crystal; system; theory; remark; result
pair of neutral Kr and Ag atoms in vacuum; lowest-energy state found, separate α and β spatial orbitals; scalar-relativistic Hartree-Fock; unlike r2SCAN's; N_α − N_β at R = 0.4 Å 3
pair of neutral Sc and Pb atoms in vacuum; lowest-energy state found, separate α and β spatial orbitals; scalar-relativistic MP2; unlike r2SCAN's; "N_α − N_β at R = 0.45 Å 1; N_α − N_β at R = 2.4 Å 3; N_α − N_β at R = 2.6 Å 3"